Calculated properties

crystal & space group & method & remark & result \\
\hline
FeRh5Cu2 & I4/mmm & r2SCAN & - & shear modulus G 96.5 GPa; E 253 GPa; Poisson coefficient 0.31; density 11.1 g/cm³; bulk modulus (K) 224 GPa; universal anisotropy factor A$_{U}$ 0.92 \\
LiCeSb$_{2}$ & P4/nmm & r2SCAN+rVV10 & - & site-projected magnetic moment of Ce 0.85 μB \\
Na$_{2}$BaTiO$_{4}$ & I$\bar{4}$2m & r2SCAN & - & formation energy -2.73 eV per atom \\
HgMo6S8 & R-3 & r2SCAN & - & density of states at the Fermi level 0.55 per eV per atom \\
Tl3UPu3Te8 & R-3m & r2SCAN+rVV10 & - & density of states at the Fermi level 0.21 per eV per atom \\
VFe$_{4}$Ga$_{3}$ & Fmmm & r2SCAN & - & density of states at the Fermi level 0.39 per eV per atom \\
Sc$_{8}$CuIn$_{3}$ & P6$_{3}$mc & r2SCAN & - & bulk elastic modulus 72 GPa \\
SrCaSn$_{2}$O$_{6}$ & Pmn2$_{1}$ & r2SCAN & - & energy offset between the first and second valence bands 0.00 eV \\
HfInH & P$\bar{6}$m2 & r2SCAN & - & closest Hf–H contact distance 1.93 angstrom; closest In–H contact distance 3.11 angstrom \\
FrZnCmS$_{3}$ & Cmcm & r2SCAN+rVV10 & - & absolute local spin moment on curium including SOC 6.49 μB \\
Ba$_{2}$In$_{15}$Bi$_{2}$ & R$\bar{3}$m & r2SCAN & - & nearest-neighbour In–In distance 3.08 angstrom; closest In–Bi contact distance 3.19 angstrom; closest Ba–In contact distance 3.69 angstrom \\
NpS$_{2}$Cl$_{2}$ & C2/m & r2SCAN+rVV10 & - & ratio of bulk to shear moduli (K/G) 1.89; longitudinal speed of sound 2.66 km/s; shear wave velocity 1.48 km/s; mean sound velocity v$_{m}$ 1.65 km/s; θ$_{Debye}$ 165 K; minimum lattice thermal conductivity 0.35 W m⁻¹ K⁻¹ \\
SrZnIn & C2/m & r2SCAN & - & CIELAB lightness L* 82; a* (CIELAB colour) 0.00; CIELAB b* (+ yellow, − blue) 7; chroma C* 7 \\
Sr$_{2}$Ir$_{3}$PdGe$_{4}$ & P$\bar{4}$m2 & r2SCAN & metallic, and in good metals electrons carry most of the heat & ratio of bulk to shear moduli (K/G) 4.56; longitudinal speed of sound 4.02 km/s; shear wave velocity 1.66 km/s; mean sound velocity v$_{m}$ 1.88 km/s; θ$_{Debye}$ 209 K; minimum lattice thermal conductivity 0.57 W m⁻¹ K⁻¹ \\
Ba$_{3}$Rh$_{4}$Zn$_{4}$ & I$\bar{4}$3m & r2SCAN & - & principal component of the electric field gradient at the zinc site -8.62 ×10²¹ V/m²; η of the EFG at Zn 0.00; modulus of the zinc nuclear quadrupole coupling e²Qq/h 25.4 MHz; highest-frequency Zn NQR line 7.63 MHz \\
Ac$_{4}$SbBr$_{5}$ & C2/m & r2SCAN+rVV10 & - & actinium 6d occupation number per atom 2.0; normalized first moment of the occupied Ac 6d projected density of states about E$_{F}$ -3.14 eV; actinium 5f occupation number per atom 0.3; normalized first moment of the occupied Ac 5f projected density of states about E$_{F}$ -4.11 eV; antimony 5s occupation number per atom 1.3; normalized first moment of the occupied Sb 5s projected density of states about E$_{F}$ -9.71 eV \\
RhAgSn$_{4}$ & I4/mcm & r2SCAN & - & single-crystal elastic constant C11 151 GPa; single-crystal elastic constant C12 42.0 GPa; single-crystal elastic constant C13 55.4 GPa; single-crystal elastic constant C33 144 GPa; single-crystal elastic constant C44 20.9 GPa; single-crystal elastic constant C66 42.7 GPa \\
Ba$_{3}$In$_{2}$Al$_{2}$ & C2/m & r2SCAN & - & interband ε$_{2}$ at 0.5 eV 29; interband ε$_{2}$ at 0.75 eV 25; interband ε$_{2}$ at 1 eV 21; interband ε$_{2}$ at 1.25 eV 19; interband ε$_{2}$ at 1.5 eV 18; interband ε$_{2}$ at 2 eV 12 \\
LaPd$_{4}$GaAl$_{2}$ & R$\bar{3}$m & r2SCAN & - & mean La Bader volume 22.8 Å³; mean Pd Bader volume 22.7 Å³; mean Ga Bader volume 11.4 Å³; mean Al Bader volume 8.7 Å³ \\
Hf$_{6}$NiSi$_{2}$ & P$\bar{6}$2m & r2SCAN & - & hafnium 5d occupation number per atom 3.1; normalized first moment of the occupied Hf 5d projected density of states about E$_{F}$ -1.83 eV; nickel 3d occupation number per atom 8.7; normalized first moment of the occupied Ni 3d projected density of states about E$_{F}$ -2.76 eV; silicon 3p occupation number per atom 3.0; normalized first moment of the occupied Si 3p projected density of states about E$_{F}$ -2.86 eV \\
La$_{3}$SbP$_{2}$ & Immm & r2SCAN+rVV10 & - & mean Bader charge on lanthanum atoms 1.67 e; mean Bader charge on antimony atoms -1.54 e; mean Bader charge on phosphorus atoms -1.74 e \\
Gd$_{4}$RhIn & F$\bar{4}$3m & r2SCAN & - & magnetic polarization J 0.25 T; spin polarization ratio at the Fermi level -2 % \\
Rh$_{4}$PtZn$_{5}$ & P4/mmm & r2SCAN & - & bulk elastic modulus 198 GPa \\
Tl$_{2}$PaU$_{2}$Se$_{6}$ & C2/m & r2SCAN+rVV10 & - & Pa spin moment magnitude (with SOC) 0.99 μB; U spin moment magnitude (with SOC) 2.43 μB; total spin mag. moment incl. SO coupling 6.71 μB per formula unit \\
ZnMnGe$_{2}$O$_{6}$ & P2$_{1}$/c & r2SCAN+U shifted to the HSE06 gap & - & n (λ = 589 nm, E at 43° to c) 1.84; n$_{b}$(589 nm) 1.86; RI at 589 nm (vibration direction 30° from a) 1.87 \\
CrO(AsO$_{4}$) & P2$_{1}$/c & r2SCAN+U+rVV10 & - & single-crystal elastic constant C44 50.7 GPa; single-crystal elastic constant C55 50.6 GPa; single-crystal elastic constant C66 46.1 GPa; single-crystal elastic constant C15 -14.8 GPa; single-crystal elastic constant C25 -1.4 GPa; single-crystal elastic constant C35 8.1 GPa \\
Mg$_{2}$Ni$_{3}$Ga & P6$_{3}$/mmc & r2SCAN & - & mean Bader charge on magnesium atoms 1.58 e; mean Bader charge on nickel atoms -0.96 e; mean Bader charge on gallium atoms -0.26 e \\
Sc$_{3}$Cu$_{2}$Ga$_{3}$ & Cmcm & r2SCAN & - & Sc-3d N(E$_{F}$) per eV per Sc atom 0.71; Cu-3d N(E$_{F}$) per eV per Cu atom 0.10; Ga-4s N(E$_{F}$) per eV per Ga atom 0.018; Ga-4p N(E$_{F}$) per eV per Ga atom 0.34 \\
C$_{10}$H$_{9}$NO & P2$_{1}$ & r2SCAN+rVV10 shifted to the HSE06 gap & - & absorption threshold for vertical transitions at α = 1 μm⁻¹ 4.27 eV; computed onset–gap separation (E$_{onset}$ − E$_{gap}$) 0.00 eV; absorption threshold for vertical transitions at α = 10 μm⁻¹ 4.33 eV; α$_{dir}$(589 nm) 0.00 per μm; theoretical maximum power conversion efficiency of a 0.5 μm thick solar cell from direct absorption 0.0 % \\
Nb$_{2}$Mn$_{3}$Al & P6$_{3}$/mmc & r2SCAN & - & bulk elastic modulus 113 GPa \\
PdCu7Zn4 & P-1 & r2SCAN & - & (ρλ)_max (worst transport axis) 9.60 ×10⁻¹⁶ Ω m² \\
MgSiB & R3m & r2SCAN & - & CIELAB lightness L* 66; a* (CIELAB colour) -3; CIELAB b* (+ yellow, − blue) -10; chroma C* 11 \\